DFT (PBEsol) predicts that β-N4Si3 in P63/m, No. 176 has a unit-cell edge length a of 7.625 Å, a lattice constant c of 2.910 Å, a D_calc of 3.179 g cm⁻³, a mean nearest-neighbor separation of 1.736 Å and a Si–neighbour distance averaged over the 4 closest atoms of 1.738 Å. Experimentally, N4Si3 (P63/m) has a = 7.595, c = 2.902 Å (β, X-ray diffraction) and a density of 3170 kg/m³ (β). HSEsol gives a two-dimensional (2D) nanosheet of AsClTi in P3m1, No. 156 (1L nanosheet) a theoretical lowest direct band-gap energy E_dir of 1.661 eV. DFT (PBE) gives Zn substituting for Si in Ni3Si in Pm-3m (1 in 8) a largest single-site spin moment (m_max) of 0.061 μ_B. SevenNet-l3i5 (machine-learned potential) gives AgCuAs2S2 in Pmn21 a lowest zone-center optical phonon frequency (negative if imaginary) of 27.38 cm-1. BLYP gives hcp Ag(11-20) surface (8.6 Å thick) (remark: doubtful: it includes the strain energy of another functional's geometry) a surface energy of 0.40 J m⁻². Experimentally, Ag (Fm-3m) has a mean surface energy of 1.12 J/m² (at the melting point). DFT (PBEsol) gives the (100) surface of In2AlSb3 in I-4m2 (9.1 Å film) a theoretical energy band gap of 0.69 eV. MACE-MPA-0 (machine-learned potential) predicts that IrNiSi2 in Pmn21, No. 31 has a volume of 13.4 Å^3/atom. DFT (PBE) gives AgLiS in Cmcm, No. 63 a volume of 19.2 Å^3/atom. PBE+D4 gives ordered ZnSe0.125S0.375Te0.5 in I-4m2, No. 119 a theoretical energy band gap of 0.90 eV. DFT (PBE) gives neutral Mo on the S site (Mo_S) in ordered W0.5Mo0.5S0.5Te1.5 in P3m1, No. 156 (24-atom supercell) a net spin magnetisation per cell of 0.064 μ_B and a largest single-site spin moment (m_max) of 0.045 μ_B. HSE03 predicts that a two-dimensional (2D) nanosheet of HfSSe in P-3m1, No. 164 (3-layer stack) (remark: doubtful) has an E_vac − E_CBM of 4.93 eV. PBE+D3(BJ) predicts that 1T-HfS2 in P-3m1, No. 164 has a unit-cell edge length a of 3.605 Å, a lattice constant c of 5.746 Å, a D_calc of 6.229 g cm⁻³, a mean nearest-neighbor separation of 2.541 Å and an average spacing between adjacent layers of 5.747 Å. As measured, it has a = 3.635, c = 5.856 Å and a density of 6.03 g/cm³. revTPSS predicts that a neutral F interstitial (F_i) in F6GeK2 in P-3, No. 147 (27-atom supercell) has a net spin magnetisation per cell of 1 μ_B and a largest single-site spin moment (m_max) of 0.594 μ_B. WC predicts that As2LaRh2(100) surface in P4/nmm, No. 129 (6.5 Å thick) has a vacuum work function of 3.83 eV. DFT (PBEsol) predicts that BrHg2P(11-20) surface in R3m, No. 160 (6.4 Å thick) has a surface energy of 0.12 J m⁻². r2SCAN meta-GGA gives a neutral In-on-Sc antisite in Sc3InN4 in Pm-3m (32-atom cell) an avg. 1NN radial relaxation around the defect (+ outward, − inward) of 0.047 Å and a greatest distance moved by any host atom of 0.074 Å.